First-principles data

The neutral Ge_Ni defect (4-fold site) in La2Ni3GaGe4 (lanthanum nickel gallium germanide) (P-4m2) (30-atom supercell, referenced to the pure elements) was studied in HSE06 (remark: doubtful: it includes the strain energy of another functional's geometry), where its energy of formation equals 0.78 eV.

The neutral V_Ga defect (site 1 of 6) in ordered GaTe0.5S0.5 (Cm) (36-atom supercell, referenced to the pure elements) was studied in rMS-RPBEl (remark: doubtful: it includes the strain energy of another functional's geometry), where its energy of formation equals 2.22 eV.

the EuFCl (1 0 0) surface (P4/nmm) (thickness t = 6.0 Å) was studied in HSE06, where its IP equals 3.99 eV.

The W_Nb defect in ordered Ta0.5Nb0.5Ru2Rh (P4/mmm) (1/4 substitution) was studied in PBEsol, where its substitution energy E_sub equals 0.52 eV.

The Au_Cu defect in Sr3Cu2Zn2Sb4 (strontium copper zinc antimonide) (P-3m1) (1/8 substitution) was studied in r2SCAN, where its cell parameter a equals 4.532 Å, its unit-cell edge length c equals 16.54 Å, its ⟨d_NN⟩ (dopant site, 3-fold coordination) equals 2.724 Å and its relative change in volume per atom equals 0.607 %.

Bi3InSe6 (bismuth indium selenide) (Cmc2_1) was studied in PBEsol, where its bulk modulus equals 46 GPa.

Within PBEsol, the (101) surface of VMo4Ge3 (I4/mcm) (8.7 Å film) is found to have a work function φ of 4.42 eV.

Within r2SCAN, the Mo2AsS2 (0 1 0) surface (P2_1/m) (thickness t = 6.3 Å) is found to have a surface energy per unit area of 1.25 J/m².

intermetallic AgInBi (F-43m) was studied in LDA (remark: doubtful), where its D(E) averaged from about 0.2 eV below to about 0.2 eV above E_F equals 0.629 states/eV per atom and its average Fermi velocity equals 8.016 10⁵ m/s.

Within HSE06, the Sr3SSe2 (0 1 0) surface (Immm) (thickness t = 6.1 Å) is found to have an IP of 5.09 eV.

Within SCAN+rVV10, the Sr_U defect in UReB3 (uranium rhenium boride) (P6_3/mmc) (1/6 substitution) is found to have a substitution energy E_sub of 3.12 eV.

Y3PtAl3Ge2 (yttrium platinum aluminum germanide) (P-62m) was studied in PBEsol, where its D(E) averaged from about 0.4 eV below to about 0.4 eV above E_F equals 0.397 states/eV per atom.

Within vdW-DF-C09, a (1 0 0)-oriented surface of ReCr2O6 (rhenium chromium oxide) (P4_2/mnm) (thickness t = 9.0 Å) is found to have a work function φ of 5.32 eV.

The neutral Al_P defect (site 2 of 2) in ordered AlP0.6Sb0.4 (Imm2) (simulation box of 50 atoms) was studied in PBEsol (remark: doubtful: it relaxed to a cell whose proportions differ from the given one's by over 8%), where its total spin moment m_s of the cell equals 0.500 μB and its largest atomic spin magnetic moment equals 0.069 μB.

Within rVV10, the As_S defect (site 7 of 7) in SnW3S7Se (P3m1) (1/21 substitution) is found to have a substitution energy E_sub of 1.90 eV.

The Pt_Pd defect (site 2 of 3) in La2Pd4AuSb3 (lanthanum palladium gold antimonide) (C222) (1/12 substitution) was studied in PET-OMAD-S (machine-learned potential) (remark: doubtful: it relaxed to a cell whose proportions differ from the given one's by over 8%), where its substitution energy E_sub equals 0.13 eV.

Within PBEsol, a (0001)-oriented surface of Bi2Se3 (bismuth selenide) (R-3c) (thickness t = 13.0 Å) is found to have an EA of 3.93 eV.

The Li_Au defect in AuTi4C2As (P-6m2) (1/4 substitution) was studied in vdW-DF-cx, where its D(E) averaged from about 0.4 eV below to about 0.4 eV above E_F equals 0.678 states/eV per atom.

Y2CuSe (yttrium copper selenide) (Cmcm) was studied in PET-OMAD-S (machine-learned potential), where its lowest ω_opt(Γ) (< 0 if imaginary) equals 48.43 cm-1.

Within r²SCAN+D3(BJ), a substitutional vanadium impurity at the molybdenum site (next to 2 S, 3 Se and 1 Te) in ordered MoS0.5Se1.25Te0.25 (Pm) (1/16 substitution) is found to have a cell parameter a of 5.712 Å, a lattice parameter b of 3.302 Å, a unit-cell edge length c of 12.95 Å, a ⟨d_NN⟩ (dopant site, 6-fold coordination) of 2.467 Å and a relative change in volume per atom of -0.571 %.

Within PET-OMat-S (machine-learned potential), Ir4Cu3Pd (C222) is found to have a modulus of rigidity (Hill average) of 90.77 GPa, a Hill-averaged Young's modulus of 241.9 GPa, a Γ-point frequency of the computational cell's topmost phonon branch of 235.2 cm-1, an E_mix (ref. IrCu and IrPd, both I41/amd) of -9.408 meV atom⁻¹, a polycrystalline Poisson's ratio ν (Hill average) of 0.332 and a v_L (polycrystal) of 4.731 km s⁻¹.

intermetallic Co2ZnSn4 (R-3m) was studied in PBEsol, where its lowest ω_opt(Γ) (< 0 if imaginary) equals 72.68 cm-1.

the Hf2CSb (11-20) surface (R-3m) (thickness t = 6.8 Å) was studied in PBEsol, where its work function φ equals 3.96 eV.

Sr2Mg6Zn3 (P31m) was studied in r²SCAN+D3(BJ), where its D(E) averaged from about 0.4 eV below to about 0.4 eV above E_F equals 0.580 states/eV per atom.

intermetallic TaV2Fe3 (P4/mmm) was studied in PET-OMat-S (machine-learned potential), where its elastic stiffness coefficient c44 equals 79.20 GPa, its polycrystalline Poisson's ratio ν (Hill average) equals 0.318, its v_L (polycrystal) equals 5.781 km s⁻¹, its shear sound speed (polycrystalline) equals 2.989 km s⁻¹ and its Debye temperature (elastic) equals 428.3 K.

Within MS1, the Si_Se defect in tetradymite-type Bi2Te2Se (R-3m) (1/7 substitution) (remark: doubtful: it includes the strain energy of another functional's geometry) is found to have a substitution energy E_sub of 3.15 eV.

Within r²SCAN+SOC, the ordered Ta0.25Nb0.75Ru (1 1 0) surface (P4/mmm) (thickness t = 10.7 Å) (remark: doubtful: it includes the strain energy of another functional's geometry) is found to have a surface energy per unit area of 2.45 J/m².

The neutral Ag_Sn defect (site 1 of 3) in intermetallic Sr2Ag3AlSn4 (P-4m2) (30-atom supercell, referenced to the pure elements) was studied in r²SCAN+D3(BJ)-ATM (remark: doubtful), where its energy of formation equals 0.42 eV.

Experimentally, As (R-3m) has a work function of 3.7 eV. A two-dimensional crystal of rhombohedral As (3-layer slab) was studied in LDA (remark: doubtful), where its work function φ equals 4.61 eV.

The Ga_Pt defect (site 1 of 2) in a sheet of ordered Hf0.5Ti0.5PtSe4 (1/4 substitution) was studied in PBEsol, where its cell parameter a equals 6.151 Å, its lattice parameter b equals 7.061 Å, its thickness between the outermost atoms equals 3.319 Å, its ⟨d_NN⟩ (dopant site, 6-fold coordination) equals 2.598 Å and its change in the in-plane area per atom equals 0.079 %.

The Ta_Mo defect (site 2 of 3) in ordered W0.25Mo0.75S0.5Se1.5 (Pm) (1/6 substitution) was studied in M06-SX (remark: doubtful: the k-mesh, or the interpolation on it, may be too coarse), where its calculated widest gap in the density of states around E_F equals 0.600 eV, its total spin moment m_s of the cell equals 0.251 μB and its largest atomic spin magnetic moment equals 0.069 μB.

Within PBEsol, the scheelite-type ZnSrF4 (0 0 1) surface (thickness t = 5.8 Å) is found to have a surface energy per unit area of 0.45 J/m².